Calculations on Au at a substitutional site in silicon-I (charge +1, spin 1, about Cs symmetry, nucleus: Si with 3 Si at 2.34 to 2.35 Å and 1 Au at 2.44 Å, 2.44 Å from the atom with the most spin) with r²SCAN on HSE06 geometries (remark: the ground state is unsure) yield a net spin within the atom's Voronoi cell of 0.262 electrons. With DD-PBE0 on HSE06 geometries, we obtain for an interstitial H atom next to interstitial O in monoclinic hafnium oxide (charge 0, spin 1/2, about C1 symmetry, nucleus: Hf with 8 O at 2.09 to 2.38 Å, 2.19 Å from the atom with the most spin) (remark: this charge is never the stable one) a net spin within the atom's Voronoi cell of -0.008 electrons. With PBEsol on HSE06 geometries, we obtain for a N-on-C substitution next to an interstitial F atom in 4H-silicon carbide (4H polytype, charge +1, spin 1/2, on the quasi-cubic site of C, about Cs symmetry, nucleus: F with 2 Si at 1.63 to 2.00 Å, part of the defect, 1.95 Å from the atom with the most spin) (remark: this charge is never the stable one) a net spin within the atom's Voronoi cell of 0.078 electrons. With r²SCAN on HSE06 geometries, we obtain for an Ag-on-Si substitution in alpha-quartz silica (charge 0, spin 1/2, about C2 symmetry, nucleus: Si with 4 O at 1.61 to 1.65 Å, 1.65 Å from the atom with the most spin, mean of 2 alike) (remark: HSE06, which gave the structure, may spread the hole too far) a net spin within the atom's Voronoi cell of 0.000 electrons.